Calculated properties

1. Fe₆In₂N (space group P4/mmm, no. 123): HSEsol calculated Eg 0.00 eV
2. Sr₃NiBi₂O₉ (space group P3̄m1, no. 164): r2SCAN-L mean density of states in a window of roughly ±0.4 eV centred on EF 0.116 states/eV per atom
3. NbW₃S₇Se (space group P3m1, no. 156), under biaxial strain of -0.75% in the (0001) plane: rev-vdW-DF2 mean density of states in a window of roughly ±0.4 eV centred on EF 0.221 states/eV per atom, ΔE vs. the undeformed cell 2.032 meV/atom, direction-averaged in-plane stress σip (positive for tension) -2.134 GPa
4. CaH₂F₄ (space group Fddd, no. 70): EV93 harmonic average of the effective mass of holes over crystal directions 4.459 mₑ
5. Mn2Fe2PdNi3 (space group C2/m): PET-OMat-S (machine-learned potential) GH 54.07 GPa, polycrystalline Young's modulus (Hill) 141.3 GPa, polycrystalline Poisson's ratio ν (Hill average) 0.307, longitudinal wave speed cL in a polycrystal 4.798 km/s, isotropic aggregate VS 2.531 km/s, elastic-constant Debye temperature TD 364.0 K
6. Fe₆BSi₂ (space group P6̄2m, no. 189): SOGGA mean density of states in a window of roughly ±0.2 eV centred on EF 0.615 states/eV per atom, spin polarization around the Fermi energy -37.34 %, largest on-site spin moment 2.144 μ_B
7. RaSrSTe (space group R3m, no. 160): HSE bulk modulus B 37 GPa
8. CaFe2Si2 (space group I4/mmm), -1% uniaxial strain along [001]: PET-OMat-S (machine-learned potential) V/N 15.3 Å³ per atom
9. InPd₄BiSb₂ (space group Cc, no. 9): PBEsol+DMFT calculated Eg 0.00 eV
10. Tl4SiGeS10 (space group P1): r²SCAN V/N 29.0 Å³ per atom
11. SnAl₂GeP₄ (space group Fmm2, no. 42): r²SCAN formation energy -0.22 eV/atom
12. Au2CdZn (space group I4/mmm): GGA-PBEsol mean density of states in a window of roughly ±0.2 eV centred on EF 0.246 states/eV per atom, average vF 14.44 10⁵ m/s, relative energy E_rel (reference: P4/mmm structure) 46.91 meV/atom
13. WTe₂ (space group P6₃mc, no. 186), fixed PtTe₂ cell: r2SCAN+rVV10 (remark: doubtful: the average over energy may be far from the value at the Fermi level itself, and can even change the other way) mean density of states in a window of roughly ±0.2 eV centred on EF 0.636 states/eV per atom
14. BaSn2 (space group P6/mmm): rVV10+SOC (remark: doubtful) average vF 5.575 10⁵ m/s
15. K₂CdTiO₄ (space group I4̄, no. 82), applied [001]–[110] shear of +3.38%: DD-RSH-CAM calculated Eg 6.38 eV
16. Ba₃MoO₆ (space group C2/m, no. 12): GGA-PBEsol V/N 16.6 Å³ per atom
17. CsRbK2Sr4Bi4 (space group I4mm), +1.6% biaxial strain in the (001) plane: DD-PBE0 calculated Eg 1.10 eV
18. NbWGe2Si2 (space group C2/m): r²SCAN mean density of states in a window of roughly ±0.2 eV centred on EF 0.244 states/eV per atom
19. Au7In2Ga2 (space group C2/m): LDA calculated Eg 0.00 eV
20. Hf2Te3SeCl4 (space group Cm): evGW0@r2SCAN calculated Eg 1.47 eV
21. Cu3In2Ag (space group Amm2): r²SCAN V/N 15.9 Å³ per atom
22. Ni₄CoCu₃O₈ (space group R3̄m, no. 166): CHGNet 0.3.0 (machine-learned potential) frequency of the lowest Γ-point optical mode (negative values denote imaginary frequencies) -78.44 cm-1
23. RhFeNi₂O₆ (space group R3, no. 146), ordering with R3 symmetry, 75% of pairs unlike: r²SCAN (remark: doubtful: two programs disagree under PBEsol) mean density of states in a window of roughly ±0.4 eV centred on EF 0.369 states/eV per atom, largest on-site spin moment 3.774 μ_B, E − E(R3 order, 100% unlike pairs) 5.166 meV/atom
24. InBAs₂ (space group R3m, no. 160): r²SCAN V/N 20.7 Å³ per atom